Task: estimate the DFT-LDA result for Nb<sub>4</sub>GaC<sub>2</sub>P (P-6m2) (at a pressure of 4.5 GPa).
Answer: N(E) within ~0.2 eV of E<sub>F</sub> 0.370 states/eV per atom

Q: What does HSE12 give for HfTiNbSn (P4mm)?
A: The bulk modulus is 136 GPa.

Task: estimate the MACE-MPA-0 (machine-learned potential) result for CaHgZnSi2 (I-4m2).
Answer: lowest q = 0 optical phonon frequency ν<sub>opt</sub> (minus sign if imaginary) -42.47 1/cm

Task: estimate the PBEsol+DMFT result for Sc<sub>2</sub>Mn<sub>4</sub>SiGeC<sub>2</sub> (Amm2) ([100], [001] shear strain component = +6.75%).
Answer: largest paramagnetic-state d-shell local moment at long times 1.173 μ_B, instantaneous d-shell moment (maximum over sites) 2.230 μ_B and mass enhancement m*/m 2.346

Q: What does PET-OMAD-S+D3(BJ) (machine-learned potential) give for CaAs4 (P21/c)?
A: The lowest q = 0 optical phonon frequency ν<sub>opt</sub> (minus sign if imaginary) is 32.28 1/cm.

Task: estimate the DFT-LDA result for Sc<sub>2</sub>HfO (P6<sub>3</sub>/mmc).
Answer: N(E) within ~0.2 eV of E<sub>F</sub> 0.710 states/eV per atom

Task: estimate the HSE06 hybrid DFT result for HgMoF6 (P63/mmc) (remark: doubtful: it includes the strain energy of another functional's geometry).
Answer: E<sub>f</sub> -2.1 eV/atom

Task: estimate the DD-r2SCANH result for C<sub>2</sub>H<sub>4</sub>N<sub>2</sub>Se<sub>2</sub> (P2<sub>1</sub>/c) (at a pressure of 0.5 GPa).
Answer: calculated direct band gap 3.572 eV

Q: What does r2SCAN meta-GGA give for Co<sub>3</sub>Al<sub>2</sub> (R-3m) (uniaxial [0001] strain of -1.6%)?
A: The volume is 13 Å³/atom.

Q: What does DFT (PBEsol) give for KIrS<sub>2</sub> (R-3m)?
A: The bulk modulus is 77 GPa.

Q: What does HSE06 hybrid DFT give for LaIrAg (Imma) (on the lattice of LaIrCu)?
A: The calculated energy gap is 0.0 eV.

Q: What does r2SCAN+D3(BJ) give for SiSSe (P2<sub>1</sub>/c) (uniaxial [001] strain of +1%)?
A: The median ħω of optical transitions is 6.853 eV, the ΔE vs. the undeformed cell is 0.396 meV per atom and the uniaxial stress (+ tensile, − compressive) is 0.546 GPa.